compound; case; method; remark; vacuum-referenced VBM of the slab's upper half [eV]; lowest unoccupied state in the upper half of the slab, referenced to the vacuum level [eV]
4H-SiC(0001) slab whose top Si atoms each carry one H, after adsorbing 6.1 HCl per nm²; 0.98 nm² surface cell; HSE06//r2SCAN+rVV10; "a rebuilt layer, which a real surface needn't reach; on the hexagonally stacked one of this polytype's two terraces; r2SCAN+rVV10 missed its lab check on level shifts"; -7.43; -3.67
a rearranged form of bare β-Si3N4(0001), after adsorbing 9.3 HF per nm²; 1.50 nm² cell; r2SCAN+rVV10; a rebuilt layer, which a real surface needn't reach; -5.62; -0.73
initially bare tetragonal SrTiO3(001), TiO2-ended, after replacing 5.0 O per nm² by S; 1.21 nm² surface cell; r2SCAN+rVV10; a rebuilt layer, which a real surface needn't reach; -6.56; -4.66
initially bare hexagonal La2O3(0001), after adsorbing 11.6 HF per nm²; 1.20 nm² cell; r2SCAN+rVV10; a rebuilt layer, which a real surface needn't reach; -5.98; -1.14